Computed values

## K15Sc7Ir8O30 in C2/m, no. 12
HSE06 hybrid DFT results
calculated smallest direct gap: 3.68 eV
calculated band gap with SOC: 3.52 eV
ρ_calc: 6.16 g/cm^3
energy above the convex hull of competing phases: 26 meV/atom

## Cs2HfS3 in Cmcm, no. 63
r2SCAN+rVV10 results
ΔEf: -1.78 eV per atom

## Lu12Zr10GeSiO42 in Cm, (100) surface
r2SCAN meta-GGA results
surface formation energy: 1.33 J m⁻²

## Pd11Ge2Te2 in Fd-3m, no. 227
RPBE results
H adsorption energy (RPBE): -0.39 eV

## CsGdO2 in P63/mmc, no. 194
HSE06 hybrid DFT results
calculated smallest direct gap: 4.21 eV
calculated band gap with SOC: 4.18 eV

## Cd4Se3S in P-43m, no. 215, point defect Cl_S
a hydrogen-like model (on r2SCAN's band mass) results
remark: a hydrogen-like estimate
donor CTL below the CB minimum: 0.02 eV
deepest defect level measured from the nearest band edge: 0.02 eV

## CuTiVO5 in P-1, no spin
r2SCAN meta-GGA results
calculated E_gap: 0.29 eV

## ThOs2P2(111) slab in P4/nmm, no. 129
r2SCAN meta-GGA results
work function Φ: 4.30 eV

## Fe6RuPd in P4mm
r2SCAN meta-GGA results
K0: 184 GPa

## cadmoindite (cadmium thioindate)
r2SCAN meta-GGA results
shear modulus of elasticity: 24 GPa
modulus of elasticity: 66 GPa

## CsY3Te4 in R-3m, no. 166
r2SCAN+rVV10 results
magnetic moment per atom: 0.00 μB per atom

## zinc-blende BeS in F-43m
r2SCAN meta-GGA results
ρ_calc: 2.36 g/cm^3
energy above the convex hull of competing phases: -99 meV/atom
cohesion energy: 4.60 eV per atom
experimental value: density 2.36 g/cm³ (cubic, 298 K), cohesive energy 824 kJ/mol, or 4.27 eV per atom (heats of formation)

## K4Zn5Mo6O25 in R3, no. 146
r2SCAN meta-GGA results
magnetic moment per atom: 0.00 μB per atom

## RbSbO2 in C2/c, no. 15
r2SCAN+rVV10 results
ρ_calc: 4.92 g/cm^3
cohesion energy: 4.01 eV per atom

## KAg2VS4 in I-42m, no. 121
r2SCAN meta-GGA results
ρ_calc: 3.84 g/cm^3
energy above the convex hull of competing phases: 20 meV/atom
cohesion energy: 3.67 eV per atom

## ZnGaAlO4 in Imma, no. 74, point defect H_i
r2SCAN meta-GGA results
binding energy (BE) of one additional H atom: -2.79 eV
lattice volume expansion due to a single hydrogen interstitial: 2.8 Å3
net cell magnetic moment change ΔM for one added H atom: 1 μB